Calculated properties

O vacancy near the interface of SiO$_{2}$ on the polar faces of 4H-SiC, 2.6 Å into the amorphous SiO2 from interface 2, the C face, (000-1), of 4H-SiC against SiO2, total charge 0, reaction: Si-Si + H2O → Si-OH + H-Si
functional: HSE06
remark: one path at one site in one model; an end point may not be fully relaxed; the reactants have a lower arrangement; not checked against measurements
energy of the initial state with respect to the neutral site plus free H$_{2}$O: 0.16 eV

O vacancy near the interface of HfO2/SiO2 on Si(001) (model 2), 0.5 Å into the Si from interface 1, the upper (001) face of Si against SiO2, total charge 0, reaction: Si-Si + H2O → Si-OH + H-Si
functional: HISS
remark: one path at one site in one model; not checked against measurements
energy of the initial state with respect to the neutral site plus free H$_{2}$O: -0.29 eV
TS energy referenced to the separated reactants, neutral site and gas-phase H$_{2}$O: 1.24 eV
relative energy of the final state (zero: separated neutral site and H$_{2}$O gas molecule): -0.61 eV

near-interface V_O, SiO$_{2}$ on Si-strained Si$_{0.5}$Ge$_{0.5}$(001), 0.9 Å into the Si0.5Ge0.5 from interface 1, total charge 0, reaction: Si-Si + H2O → Si-OH + H-Si
functional: r2SCAN
remark: one path at one site in one model; the bonds that change differ from those named; the reactants have a lower arrangement; not checked against measurements
energy of the initial state with respect to the neutral site plus free H$_{2}$O: -0.10 eV